DFT results

At the r2SCAN on r2SCAN+rVV10 geometries level, intact adsorbed NH2 on bare Al(111) (coverage 0.91 per nm²) shows a work function after adsorption of 3.69 eV. At the r2SCAN on r2SCAN+rVV10 geometries level, intact adsorbed CO on bare Ir(111) (coverage 0.98 per nm²) shows a work function after adsorption of 5.66 eV. According to r2SCAN on r2SCAN+rVV10 geometries, the adsorbed product of the step InMe3 → InMe2* + Me* on adsorbate-free Rh (111) facet (coverage 1.01 per nm²) (remark: the product may have lower forms) has a work function after adsorption of 4.60 eV. At the r2SCAN on r2SCAN+rVV10 geometries level, reacted acetic acid (split into C2H3O (on Ta) and OH (on Ta)) on bare Ta(110) (coverage 0.81 per nm²) (remark: other products may be lower) shows a work function after adsorption of 4.16 eV. According to r2SCAN on r2SCAN+rVV10 geometries, intact adsorbed Hf(OMe)4 on bare Ru(0001) (coverage 0.99 per nm²) has a work function after adsorption of 3.82 eV. At the r2SCAN on r2SCAN+rVV10 geometries level, the adsorbed product of the step Hf(NMe2)4 → Hf(NMe2)3* + NMe2* on clean TiN(100) surface (coverage 0.86 per nm²) (remark: the program warned about the relaxation's electronic state; the product may have lower forms) shows a work function after adsorption of 2.24 eV. According to r2SCAN on r2SCAN+rVV10 geometries, intact adsorbed SiF2 on pristine CoSi2(111) terminated by a complete Si–Co–Si triple layer (coverage 0.91 per nm²) has a work function after adsorption of 5.47 eV. According to r2SCAN on r2SCAN+rVV10 geometries, the adsorbed product of the step Hf(NMe2)4 → Hf(NMe2)3* + NMe2* on adsorbate-free W (110) facet (coverage 0.88 per nm²) (remark: the product may have lower forms) has a work function after adsorption of 3.10 eV. According to r2SCAN on r2SCAN+rVV10 geometries, intact adsorbed ZrCl4 on bare (001) surface of C54-TiSi2 (coverage 0.64 per nm²) (remark: the thin slab distorts; the surface is metastable, as it has a lower form; partly dissociated, with a bond stretched by over 18%) has a work function after adsorption of 4.17 eV. According to r2SCAN on r2SCAN+rVV10 geometries, intact adsorbed Zr(NMe2)4 on bare NiAl(110) (coverage 1.08 per nm²) has a work function after adsorption of 3.36 eV. At the r2SCAN on r2SCAN+rVV10 geometries level, reacted H2 (split into 2 × H (on Cu)) on bare Cu(111) (coverage 1.14 per nm²) (remark: other products may be lower) shows a work function after adsorption of 4.82 eV. At the r2SCAN on r2SCAN+rVV10 geometries level, intact adsorbed HfI4 on bare Mo(110) (coverage 0.89 per nm²) (remark: partly dissociated, with a bond stretched by over 18%) shows a work function after adsorption of 3.79 eV.